crystal  symmetry  case  method  remark  result
Ni1 O5 Ti2  #63  -  AM05  -  largest spin moment on one atom 1.494 μB
Pb2CdSe2Te  P-3m1  (10-10) surface, 11.1 Å film  MACE-MPA-0 (machine-learned potential)  -  surface energy 0.2 J/m²
(11-20) In4 P1 Sb3 surface  #160  4.5 Å thick  hybrid DFT (HSE06)  doubtful: it includes the strain energy of another functional's geometry  surface energy 0.3 J/m²
C2 Mo3 N2 Ti5  #5  -  hybrid DFT (HSE06)  -  density of states within about 0.4 eV of the Fermi level 0.436 states/eV per atom
Br6 Cs1 K1 U1  #216  -  MS-PBEl  doubtful  density of states within about 0.4 eV of the Fermi level 0.471 states/eV per atom; spin polarisation near the Fermi level 100 %
NiSe (nickel selenide)  #176  (0001)-oriented surface, 5.6 Å thick  DFT-LDA  -  work function 5.1 eV
Co2 Ni4 Pt1  #44  -  DFT (PBEsol)  -  density of states within about 0.2 eV of the Fermi level 1.161 states/eV per atom; spin polarisation near the Fermi level -70.31 %; largest spin moment on one atom 1.791 μB
PuOI  P4/nmm  sheet, 1 layer  rev-vdW-DF2+SOC  -  net magnetic moment 1.6 μB per atom